First-principles data

a-InGaZnO (In:Ga:Zn = 3:1:1), O atom (neighbours Zn at 1.96 Å (which has 4 O), Zn at 2.05 Å (4 O), In at 2.15 Å (6 O), In at 2.21 Å (6 O)), undefected host, quenched structure no. 5, broadening width 1 eV, energies corrected to reproduce the experimental peak in ZnO by r²SCAN with a full core hole (remark: such values missed their lab check; a learned potential made the glass) -> O K-edge onset energy (σ = 0.25 Mb) 531.97 eV, center of gravity of the O K-edge absorption from 528 to 548 eV 538.30 eV, position of the 1st of 2 absorption peaks at the O K edge 534.0 eV, E_peak (O K-edge XAS, 2nd of 2 peaks) 537.6 eV
a-InGaZnO (In:Ga:Zn = 2:2:1), O atom (neighbours Ga at 1.83 Å (which has 4 O), Zn at 1.92 Å (4 O), In at 2.07 Å (5 O)), undefected host, quenched structure no. 7, broadening width 1 eV, energies corrected to reproduce the experimental peak in ZnO by r²SCAN with half a core hole (remark: such values missed their lab check; a learned potential made the glass) -> O K-edge onset energy (σ = 0.25 Mb) 531.94 eV, center of gravity of the O K-edge absorption from 528 to 548 eV 538.97 eV, position of the 1st of 2 absorption peaks at the O K edge 537.9 eV, E_peak (O K-edge XAS, 2nd of 2 peaks) 542.3 eV
a-In-Zn-O (cation ratio In:Zn = 1:1), O atom (neighbours Zn at 1.98 Å (which has 4 O), Zn at 2.00 Å (4 O), In at 2.10 Å (4 O), In at 2.39 Å (6 O)), undefected host, quenched structure no. 6, broadening width 1 eV, energies corrected to reproduce the experimental peak in ZnO by r²SCAN with a full core hole (remark: such values missed their lab check; a learned potential made the glass) -> O K-edge onset energy (σ = 0.25 Mb) 531.74 eV, center of gravity of the O K-edge absorption from 528 to 548 eV 538.47 eV, position of the 1st of 4 absorption peaks at the O K edge 533.9 eV, E_peak (O K-edge XAS, 2nd of 4 peaks) 535.7 eV, photon energy at the 3rd of 4 O K-edge absorption maxima 538.4 eV, energy position of peak 4 of 4 in the O K-edge X-ray absorption near-edge structure 547.2 eV
InGaZnO4 in a low-density amorphous state at 4.75 g/cm³, O atom (neighbours Zn at 1.84 Å (which has 3 O), Ga at 1.86 Å (4 O), Zn at 2.00 Å (4 O)), undefected host, quenched structure no. 8, broadening width 1 eV, energies corrected to reproduce the experimental peak in ZnO by LAK with a full core hole on r²SCAN geometries (remark: such values missed their lab check; a learned potential made the glass) -> O K-edge onset energy (σ = 0.25 Mb) 531.80 eV, center of gravity of the O K-edge absorption from 528 to 548 eV 538.38 eV, position of the 1st of 4 absorption peaks at the O K edge 534.5 eV, E_peak (O K-edge XAS, 2nd of 4 peaks) 538.8 eV, photon energy at the 3rd of 4 O K-edge absorption maxima 542.4 eV, energy position of peak 4 of 4 in the O K-edge X-ray absorption near-edge structure 546.8 eV
a-Ga-Zn-O (cation ratio Ga:Zn = 5:1), O atom (neighbours Ga at 1.83 Å (which has 4 O), Ga at 1.89 Å (5 O), Ga at 1.93 Å (3 O); 3.0 Å from the defect) at an O vacancy (charge 0; the missing O was bonded to 3 Ga; nearest metals Ga at 1.5 Å, Ga at 1.6 Å, Ga at 2.3 Å, Ga at 3.4 Å and Ga at 3.4 Å), smeared by 1 eV, energy axis anchored to the peak position measured for ZnO by LAK with a full core hole on r²SCAN geometries (remark: such values missed their lab check; a learned potential made the glass) -> O K-edge onset energy (σ = 0.25 Mb) 532.95 eV, center of gravity of the O K-edge absorption from 528 to 548 eV 538.95 eV, position of the 1st of 3 absorption peaks at the O K edge 534.9 eV, E_peak (O K-edge XAS, 2nd of 3 peaks) 540.0 eV, photon energy at the 3rd of 3 O K-edge absorption maxima 546.6 eV
a-InGaZnO (In:Ga:Zn = 10:1:1), O atom (neighbours In at 2.04 Å (which has 5 O), In at 2.07 Å (5 O), In at 2.10 Å (5 O)), undefected host, quenched structure no. 4, broadening width 1 eV, energies corrected to reproduce the experimental peak in ZnO by r²SCAN with a full core hole (remark: such values missed their lab check; a learned potential made the glass) -> O K-edge onset energy (σ = 0.25 Mb) 531.33 eV, center of gravity of the O K-edge absorption from 528 to 548 eV 538.22 eV, position of the 1st of 3 absorption peaks at the O K edge 533.4 eV, E_peak (O K-edge XAS, 2nd of 3 peaks) 536.0 eV, photon energy at the 3rd of 3 O K-edge absorption maxima 543.3 eV
amorphous In-Ga-Zn oxide (In:Ga:Zn = 3:2:1), O atom (neighbours Ga at 1.82 Å (which has 4 O), In at 2.08 Å (6 O), In at 2.14 Å (6 O)), defect-free, quenched sample 1, 1 eV broadening, energy scale calibrated to ZnO's measured peak by LAK with a full core hole on r²SCAN geometries (remark: such values missed their lab check; a learned potential made the glass) -> O K-edge onset energy (σ = 0.25 Mb) 531.77 eV, center of gravity of the O K-edge absorption from 528 to 548 eV 538.44 eV, position of the 1st of 4 absorption peaks at the O K edge 534.3 eV, E_peak (O K-edge XAS, 2nd of 4 peaks) 536.0 eV, photon energy at the 3rd of 4 O K-edge absorption maxima 539.3 eV, energy position of peak 4 of 4 in the O K-edge X-ray absorption near-edge structure 546.6 eV
a-In-Zn-O (cation ratio In:Zn = 2:1), O atom (neighbours In at 2.09 Å (which has 5 O), In at 2.17 Å (5 O), In at 2.19 Å (6 O), In at 2.35 Å (6 O)), undefected host, quenched structure no. 7, broadening width 1 eV, energies corrected to reproduce the experimental peak in ZnO by r²SCAN with a full core hole (remark: such values missed their lab check; a learned potential made the glass) -> O K-edge onset energy (σ = 0.25 Mb) 531.66 eV, center of gravity of the O K-edge absorption from 528 to 548 eV 538.39 eV, position of the 1st of 3 absorption peaks at the O K edge 533.4 eV, E_peak (O K-edge XAS, 2nd of 3 peaks) 536.4 eV, photon energy at the 3rd of 3 O K-edge absorption maxima 538.3 eV
a-In-Ga-O (cation ratio In:Ga = 2:1), O atom (neighbours In at 2.06 Å (which has 5 O), In at 2.15 Å (6 O), In at 2.28 Å (6 O), In at 2.42 Å (6 O)), undefected host, quenched structure no. 8, broadening width 1 eV, energies corrected to reproduce the experimental peak in ZnO by LAK with a full core hole on r²SCAN geometries (remark: such values missed their lab check; a learned potential made the glass) -> O K-edge onset energy (σ = 0.25 Mb) 531.44 eV, center of gravity of the O K-edge absorption from 528 to 548 eV 538.07 eV, position of the 1st of 3 absorption peaks at the O K edge 533.0 eV, E_peak (O K-edge XAS, 2nd of 3 peaks) 538.8 eV, photon energy at the 3rd of 3 O K-edge absorption maxima 541.3 eV
a-InGaZnO (In:Ga:Zn = 2:1:1), mean spectrum of 64 random O atoms, defect-free, 1 eV broadening, energy axis calibrated against the measured ZnO peak by r²SCAN with half a core hole (remark: such values missed their lab check; a learned potential made the glass) -> O K-edge onset energy (σ = 0.25 Mb) 531.69 eV, center of gravity of the O K-edge absorption from 528 to 548 eV 538.66 eV, position of the 1st of 2 absorption peaks at the O K edge 534.5 eV, E_peak (O K-edge XAS, 2nd of 2 peaks) 538.1 eV
a-Ga-Zn-O (cation ratio Ga:Zn = 1:5), O atom (neighbours Zn at 2.00 Å (which has 4 O), Zn at 2.01 Å (4 O), Zn at 2.05 Å (4 O), Zn at 2.06 Å (4 O); 2.86 Å from the defect) at an O vacancy (charge +2; the missing O was bonded to 1 Ga and 3 Zn; nearest metals Zn at 2.2 Å, Zn at 2.4 Å, Zn at 2.8 Å, Ga at 2.9 Å and Ga at 3.1 Å), smeared by 1 eV, energy axis anchored to the peak position measured for ZnO by LAK with a full core hole on r²SCAN geometries (remark: such values missed their lab check; a learned potential made the glass; includes a lasting rearrangement of the glass) -> O K-edge onset energy (σ = 0.25 Mb) 531.33 eV, center of gravity of the O K-edge absorption from 528 to 548 eV 538.25 eV, position of the 1st of 3 absorption peaks at the O K edge 532.3 eV, E_peak (O K-edge XAS, 2nd of 3 peaks) 535.2 eV, photon energy at the 3rd of 3 O K-edge absorption maxima 542.0 eV
a-InGaZnO (In:Ga:Zn = 1:4:1), O atom (of a hydroxyl; neighbours Ga at 1.85 Å (which has 4 O), In at 2.11 Å (5 O); H at 1.020 Å; 1.02 Å from the defect) at interstitial H (charge +1; as a hydroxyl; nearest metals In at 2.4 Å, Ga at 2.5 Å, Ga at 2.6 Å, Ga at 2.8 Å and Ga at 3.0 Å), smeared by 1 eV, energy axis anchored to the peak position measured for ZnO by LAK with a full core hole on r²SCAN geometries (remark: such values missed their lab check; a learned potential made the glass) -> O K-edge onset energy (σ = 0.25 Mb) 533.61 eV, center of gravity of the O K-edge absorption from 528 to 548 eV 539.82 eV, position of the 1st of 3 absorption peaks at the O K edge 536.4 eV, E_peak (O K-edge XAS, 2nd of 3 peaks) 539.9 eV, photon energy at the 3rd of 3 O K-edge absorption maxima 543.1 eV
a-In-Ga-O (cation ratio In:Ga = 1:2), O atom (neighbours Ga at 1.86 Å (which has 5 O), In at 2.09 Å (5 O), In at 2.10 Å (5 O)), undefected host, quenched structure no. 3, broadening width 1 eV, energies corrected to reproduce the experimental peak in ZnO by r²SCAN with a full core hole (remark: such values missed their lab check; a learned potential made the glass) -> O K-edge onset energy (σ = 0.25 Mb) 531.76 eV, center of gravity of the O K-edge absorption from 528 to 548 eV 538.66 eV, position of the 1st of 4 absorption peaks at the O K edge 533.3 eV, E_peak (O K-edge XAS, 2nd of 4 peaks) 535.3 eV, photon energy at the 3rd of 4 O K-edge absorption maxima 538.2 eV, energy position of peak 4 of 4 in the O K-edge X-ray absorption near-edge structure 546.4 eV
a-Ga-Zn-O (cation ratio Ga:Zn = 1:1), O atom (neighbours Ga at 1.88 Å (which has 4 O), Ga at 1.89 Å (4 O), Zn at 1.92 Å (4 O)), undefected host, quenched structure no. 6, broadening width 1 eV, energies corrected to reproduce the experimental peak in ZnO by LAK with a full core hole on r²SCAN geometries (remark: such values missed their lab check; a learned potential made the glass) -> O K-edge onset energy (σ = 0.25 Mb) 532.74 eV, center of gravity of the O K-edge absorption from 528 to 548 eV 538.78 eV, position of the 1st of 3 absorption peaks at the O K edge 534.4 eV, E_peak (O K-edge XAS, 2nd of 3 peaks) 537.5 eV, photon energy at the 3rd of 3 O K-edge absorption maxima 540.9 eV
a-In-Zn-O (cation ratio In:Zn = 1:5), O atom (neighbours Zn at 1.96 Å (which has 4 O), Zn at 1.98 Å (5 O), In at 2.13 Å (5 O), Zn at 2.23 Å (4 O)), undefected host, quenched structure no. 2, broadening width 1 eV, energies corrected to reproduce the experimental peak in ZnO by LAK with a full core hole on r²SCAN geometries (remark: such values missed their lab check; a learned potential made the glass) -> O K-edge onset energy (σ = 0.25 Mb) 531.43 eV, center of gravity of the O K-edge absorption from 528 to 548 eV 538.58 eV, position of the 1st of 3 absorption peaks at the O K edge 532.8 eV, E_peak (O K-edge XAS, 2nd of 3 peaks) 534.5 eV, photon energy at the 3rd of 3 O K-edge absorption maxima 544.0 eV
a-Ga-Zn-O (cation ratio Ga:Zn = 2:1), O atom (neighbours Ga at 1.86 Å (which has 4 O), Zn at 2.03 Å (4 O), Zn at 2.05 Å (4 O), Zn at 2.11 Å (5 O)), undefected host, quenched structure no. 5, broadening width 1 eV, energies corrected to reproduce the experimental peak in ZnO by LAK with a full core hole on r²SCAN geometries (remark: such values missed their lab check; a learned potential made the glass) -> O K-edge onset energy (σ = 0.25 Mb) 532.31 eV, center of gravity of the O K-edge absorption from 528 to 548 eV 538.64 eV, position of the 1st of 2 absorption peaks at the O K edge 534.9 eV, E_peak (O K-edge XAS, 2nd of 2 peaks) 537.9 eV
amorphous In-Ga-Zn oxide (In:Ga:Zn = 5:1:3), mean spectrum of 48 random O atoms, defect-free, 1 eV broadening, energy scale calibrated to ZnO's measured peak by LAK with a full core hole on r²SCAN geometries (remark: such values missed their lab check; a learned potential made the glass) -> O K-edge onset energy (σ = 0.25 Mb) 531.64 eV, center of gravity of the O K-edge absorption from 528 to 548 eV 538.40 eV, position of the 1st of 2 absorption peaks at the O K edge 533.9 eV, E_peak (O K-edge XAS, 2nd of 2 peaks) 537.2 eV
a-In-Zn-O (cation ratio In:Zn = 5:1), O atom (neighbours Zn at 2.11 Å (which has 5 O), Zn at 2.16 Å (4 O), In at 2.17 Å (5 O), In at 2.18 Å (3 O); 2.62 Å from the defect) at an O vacancy (charge 0; the missing O was bonded to 2 In and 1 Zn; nearest metals In at 1.2 Å, In at 2.1 Å, Zn at 2.2 Å, Zn at 3.1 Å and In at 3.4 Å), smeared by 1 eV, energy axis anchored to the peak position measured for ZnO by r²SCAN with a full core hole (remark: such values missed their lab check; a learned potential made the glass) -> O K-edge onset energy (σ = 0.25 Mb) 531.09 eV, center of gravity of the O K-edge absorption from 528 to 548 eV 538.38 eV, position of the 1st of 5 absorption peaks at the O K edge 532.2 eV, E_peak (O K-edge XAS, 2nd of 5 peaks) 535.2 eV, photon energy at the 3rd of 5 O K-edge absorption maxima 536.9 eV, energy position of peak 4 of 5 in the O K-edge X-ray absorption near-edge structure 540.9 eV
a-InGaZnO (In:Ga:Zn = 4:2:3), O atom (of those within 4 Å) whose 1s level changes most at an O vacancy (charge +2) by r²SCAN with half a core hole (remark: such values missed their lab check; a learned potential made the glass; some sites aren't minima in HSE06; some sites include a lasting rearrangement of the glass) -> mean O K-edge absorption threshold energy over the 3 sites coordinated to 3 In and 1 Zn (defined at 0.25 Mb, 1 eV broadening, energy axis calibrated on the measured ZnO peak) 530.86 eV, centre of gravity of the oxygen K-edge absorption spectrum over 528–548 eV, with 1 eV broadening and calibration to the measured peak of ZnO, averaged across 24 sites 538.61 eV, O K-edge XANES centroid energy (min. of 24 sites, range 528–548 eV, broadening 1 eV, calibrated to the expt. ZnO peak) 537.87 eV, highest O K-edge XAS centroid among 24 sites (528–548 eV window, 1 eV broadening, aligned to the experimental peak of ZnO) 539.38 eV, dispersion (1 s.d.) of oxygen K-edge X-ray absorption centroids across 24 sites 0.40 eV, center of gravity of the O K-edge absorption from 528 to 548 eV (mean of the 5 sites coordinated to 2 In, 1 Ga and 1 Zn, with 1 eV broadening, energy scale calibrated to the measured ZnO peak) 538.76 eV
amorphous In-Ga-Zn oxide (In:Ga:Zn = 2:3:1), O atom (neighbours Ga at 1.82 Å (which has 4 O), Ga at 1.83 Å (4 O), In at 2.32 Å (6 O)), defect-free, quenched sample 5, 1 eV broadening, energy scale calibrated to ZnO's measured peak by r²SCAN with half a core hole (remark: such values missed their lab check; a learned potential made the glass) -> O K-edge onset energy (σ = 0.25 Mb) 532.63 eV, center of gravity of the O K-edge absorption from 528 to 548 eV 538.78 eV, position of the 1st of 3 absorption peaks at the O K edge 534.8 eV, E_peak (O K-edge XAS, 2nd of 3 peaks) 536.5 eV, photon energy at the 3rd of 3 O K-edge absorption maxima 538.4 eV
glassy In2O3, O atom (neighbours In at 2.12 Å (which has 6 O), In at 2.15 Å (6 O), In at 2.21 Å (6 O)), undefected host, quenched structure no. 5, broadening width 1 eV, energies corrected to reproduce the experimental peak in ZnO by r²SCAN with a full core hole (remark: such values missed their lab check; a learned potential made the glass) -> O K-edge onset energy (σ = 0.25 Mb) 531.40 eV, center of gravity of the O K-edge absorption from 528 to 548 eV 537.84 eV, position of the 1st of 2 absorption peaks at the O K edge 533.3 eV, E_peak (O K-edge XAS, 2nd of 2 peaks) 537.4 eV
a-In-Ga-O (cation ratio In:Ga = 1:5), mean spectrum of 8 random O atoms, undefected host, quenched structure no. 2, broadening width 1 eV, energies corrected to reproduce the experimental peak in ZnO by r²SCAN with a full core hole (remark: such values missed their lab check; a learned potential made the glass) -> O K-edge onset energy (σ = 0.25 Mb) 532.50 eV, center of gravity of the O K-edge absorption from 528 to 548 eV 538.84 eV, position of the 1st of 2 absorption peaks at the O K edge 534.6 eV, E_peak (O K-edge XAS, 2nd of 2 peaks) 538.2 eV
a-InGaZnO (In:Ga:Zn = 1:1:4), O atom (of a hydroxyl; neighbours Zn at 1.99 Å (which has 4 O), In at 2.17 Å (6 O), Ga at 2.27 Å (5 O); H at 0.982 Å; 0.98 Å from the defect) at interstitial H (charge +1; as a hydroxyl; nearest metals Zn at 2.3 Å, Ga at 2.6 Å, Ga at 2.7 Å, In at 2.9 Å and Zn at 2.9 Å), smeared by 1 eV, energy axis anchored to the peak position measured for ZnO by r²SCAN with half a core hole (remark: such values missed their lab check; a learned potential made the glass) -> O K-edge onset energy (σ = 0.25 Mb) 533.72 eV, center of gravity of the O K-edge absorption from 528 to 548 eV 540.13 eV, position of the 1st of 2 absorption peaks at the O K edge 536.0 eV, E_peak (O K-edge XAS, 2nd of 2 peaks) 540.5 eV
a-InGaZnO (In:Ga:Zn = 4:1:1), O atom (neighbours In at 2.06 Å (which has 5 O), Zn at 2.13 Å (5 O), In at 2.15 Å (6 O), In at 2.29 Å (7 O)), undefected host, quenched structure no. 7, broadening width 1 eV, energies corrected to reproduce the experimental peak in ZnO by r²SCAN with half a core hole (remark: such values missed their lab check; a learned potential made the glass) -> O K-edge onset energy (σ = 0.25 Mb) 531.39 eV, center of gravity of the O K-edge absorption from 528 to 548 eV 538.66 eV, position of the 1st of 2 absorption peaks at the O K edge 533.7 eV, E_peak (O K-edge XAS, 2nd of 2 peaks) 538.7 eV
a-InGaZnO (In:Ga:Zn = 3:1:2), O atom (neighbours Zn at 1.97 Å (which has 4 O), In at 2.10 Å (6 O), In at 2.19 Å (4 O), In at 2.42 Å (7 O); 3.58 Å from the defect) at an O vacancy (charge 0; the missing O was bonded to 3 In and 1 Ga; nearest metals In at 1.9 Å, In at 2.1 Å, In at 2.3 Å, Ga at 2.9 Å and Zn at 3.3 Å), smeared by 1 eV, energy axis anchored to the peak position measured for ZnO by LAK with a full core hole on r²SCAN geometries (remark: such values missed their lab check; a learned potential made the glass) -> O K-edge onset energy (σ = 0.25 Mb) 531.20 eV, center of gravity of the O K-edge absorption from 528 to 548 eV 538.38 eV, position of the 1st of 4 absorption peaks at the O K edge 533.6 eV, E_peak (O K-edge XAS, 2nd of 4 peaks) 536.9 eV, photon energy at the 3rd of 4 O K-edge absorption maxima 541.9 eV, energy position of peak 4 of 4 in the O K-edge X-ray absorption near-edge structure 547.2 eV
a-In-Ga-O (cation ratio In:Ga = 1:1), O atom (neighbours Ga at 1.83 Å (which has 4 O), In at 2.03 Å (5 O), In at 2.24 Å (6 O)), undefected host, quenched structure no. 5, broadening width 1 eV, energies corrected to reproduce the experimental peak in ZnO by LAK with a full core hole on r²SCAN geometries (remark: such values missed their lab check; a learned potential made the glass) -> O K-edge onset energy (σ = 0.25 Mb) 531.60 eV, center of gravity of the O K-edge absorption from 528 to 548 eV 538.30 eV, position of the 1st of 2 absorption peaks at the O K edge 534.7 eV, E_peak (O K-edge XAS, 2nd of 2 peaks) 541.4 eV
a-InGaZnO (In:Ga:Zn = 1:3:6), O atom (neighbours Zn at 1.87 Å (which has 4 O), Zn at 1.91 Å (4 O), Zn at 1.92 Å (4 O)), undefected host, quenched structure no. 7, broadening width 1 eV, energies corrected to reproduce the experimental peak in ZnO by LAK with a full core hole on r²SCAN geometries (remark: such values missed their lab check; a learned potential made the glass) -> O K-edge onset energy (σ = 0.25 Mb) 531.50 eV, center of gravity of the O K-edge absorption from 528 to 548 eV 538.59 eV, position of the 1st of 6 absorption peaks at the O K edge 533.2 eV, E_peak (O K-edge XAS, 2nd of 6 peaks) 536.1 eV, photon energy at the 3rd of 6 O K-edge absorption maxima 537.8 eV, energy position of peak 4 of 6 in the O K-edge X-ray absorption near-edge structure 539.9 eV
a-InGaZnO (In:Ga:Zn = 1:3:2), O atom (neighbours Ga at 1.88 Å (which has 5 O), Ga at 1.92 Å (5 O), Ga at 1.93 Å (5 O), In at 2.39 Å (6 O)), undefected host, quenched structure no. 8, broadening width 1 eV, energies corrected to reproduce the experimental peak in ZnO by r²SCAN with half a core hole (remark: such values missed their lab check; a learned potential made the glass) -> O K-edge onset energy (σ = 0.25 Mb) 532.74 eV, center of gravity of the O K-edge absorption from 528 to 548 eV 539.90 eV, position of the 1st of 3 absorption peaks at the O K edge 534.6 eV, E_peak (O K-edge XAS, 2nd of 3 peaks) 538.3 eV, photon energy at the 3rd of 3 O K-edge absorption maxima 543.7 eV
amorphous In-Zn oxide (In:Zn = 1:2), O atom (neighbours Zn at 1.97 Å (which has 4 O), Zn at 1.97 Å (5 O), In at 2.16 Å (5 O), In at 2.21 Å (5 O); 3.61 Å from the defect) at an O vacancy (charge +2; the missing O was bonded to 2 In and 2 Zn; nearest metals Zn at 2.1 Å, Zn at 2.3 Å, In at 2.4 Å, In at 2.4 Å and Zn at 2.8 Å), 1 eV broadening, energy scale calibrated to ZnO's measured peak by r²SCAN with a full core hole (remark: such values missed their lab check; a learned potential made the glass; includes a lasting rearrangement of the glass) -> O K-edge onset energy (σ = 0.25 Mb) 531.77 eV, center of gravity of the O K-edge absorption from 528 to 548 eV 538.33 eV, position of the 1st of 2 absorption peaks at the O K edge 535.6 eV, E_peak (O K-edge XAS, 2nd of 2 peaks) 541.5 eV
a-In-Zn-O (cation ratio In:Zn = 1:3), O atom (neighbours Zn at 1.91 Å (which has 4 O), Zn at 1.92 Å (4 O), In at 2.09 Å (6 O)), undefected host, quenched structure no. 6, broadening width 1 eV, energies corrected to reproduce the experimental peak in ZnO by LAK with a full core hole on r²SCAN geometries (remark: such values missed their lab check; a learned potential made the glass) -> O K-edge onset energy (σ = 0.25 Mb) 531.60 eV, center of gravity of the O K-edge absorption from 528 to 548 eV 538.22 eV, position of the 1st of 2 absorption peaks at the O K edge 533.7 eV, E_peak (O K-edge XAS, 2nd of 2 peaks) 536.1 eV
amorphous In-Ga-Zn oxide (In:Ga:Zn = 1:2:1), O atom (neighbours Ga at 1.84 Å (which has 4 O), Ga at 1.88 Å (5 O), In at 2.18 Å (5 O)), defect-free, quenched sample 5, 1 eV broadening, energy scale calibrated to ZnO's measured peak by r²SCAN with a full core hole (remark: such values missed their lab check; a learned potential made the glass) -> O K-edge onset energy (σ = 0.25 Mb) 532.04 eV, center of gravity of the O K-edge absorption from 528 to 548 eV 538.64 eV, position of the 1st of 4 absorption peaks at the O K edge 533.1 eV, E_peak (O K-edge XAS, 2nd of 4 peaks) 538.0 eV, photon energy at the 3rd of 4 O K-edge absorption maxima 539.9 eV, energy position of peak 4 of 4 in the O K-edge X-ray absorption near-edge structure 545.5 eV
amorphous Ga-Zn oxide (Ga:Zn = 1:2), O atom (neighbours Ga at 1.82 Å (which has 4 O), Zn at 1.92 Å (4 O), Zn at 1.94 Å (4 O)), defect-free, quenched sample 3, 1 eV broadening, energy scale calibrated to ZnO's measured peak by r²SCAN with half a core hole (remark: such values missed their lab check; a learned potential made the glass) -> O K-edge onset energy (σ = 0.25 Mb) 532.17 eV, center of gravity of the O K-edge absorption from 528 to 548 eV 538.93 eV, O K-edge NEXAFS peak energy (sole peak) 537.2 eV